DFT results

- KMo2AgC2 (space group P-6m2): PW91 volume 15.9 A^3/atom